DFT (r2SCAN) gives Ge at the Σ9 (114)[1-10] symmetric tilt grain boundary in bcc Mo (substituting on the most open Mo site, one solute atom per 0.84 nm²) (remark: this method missed its lab check) an E_seg vs. substitutional solute in bulk Mo (E_seg < 0: segregation favored) of -0.11 eV.